## tetragonal BaSnO₂Te in P4/mmm
GGA-PBE results
ρ_calc: 6.020 g cm⁻³
average distance from each atom to its closest neighbor: 2.552 Å
cell length a: 4.497 Å
lattice constant c: 5.669 Å
average distance from the Te site to its 2 nearest neighbors: 2.835 Å